Calculated properties

Calculations on the (100) surface of B2O3 [Pbcn] with r²SCAN yield a surface energy per unit area of 0.8 J/m^2. Measurements on B2O3 (phase not stated) find a mean surface energy of 0.096 J/m² (solid).
Calculations on an alpha-cobalt(II) metavanadate(112̄) slab [C2/m, #12] with r2SCAN+U+rVV10 yield a surface energy per unit area of 1.1 J/m^2.
Calculations on the (001) surface of Cs3BAs2 [C2/c] with r2SCAN+rVV10 yield a surface energy per unit area of 0.3 J/m^2.
With r²SCAN, we obtain for a Pb₅Hg₇Au₂Nb₂S₄(001) slab [Pm, #6] a surface energy per unit area of 0.1 J/m^2.
Calculations on the (10-2) surface of Ti4Os5Ge [P21/m] with r²SCAN yield a surface energy per unit area of 3.1 J/m^2.
With r²SCAN, we obtain for the (111) surface of Sc3Ni5B2 [P4/mbm] a surface energy per unit area of 2.0 J/m^2.
Calculations on a BiRh₄TiSc₃Te₃(210) slab [P4̄3m, #215] with r2SCAN+rVV10 (remark: may be polar) yield a surface energy per unit area of 1.5 J/m^2.
Calculations on the (20-21) surface of TiVMo [P3m1] with r²SCAN yield a surface energy per unit area of 2.5 J/m^2.
With r2SCAN+rVV10, we obtain for the (011) surface of LaReO4F2 [P21/c] a surface energy per unit area of 0.6 J/m^2.
Calculations on the (10-10) surface of AgCN [R3m] with r2SCAN+rVV10 yield a surface energy per unit area of 0.2 J/m^2.
Calculations on the (01-11) surface of ScInAl2O6 [P-3m1] with r²SCAN yield a surface energy per unit area of 1.5 J/m^2.
With r2SCAN+rVV10, we obtain for a Be₃Cd₂Se₄S(100) slab [Cmc2₁, #36] a surface energy per unit area of 0.5 J/m^2.